{"compound": "Mg2Zn3S5", "space_group": "Imm2", "method": "r²SCAN", "theoretical electronic band gap [eV]": 3.1}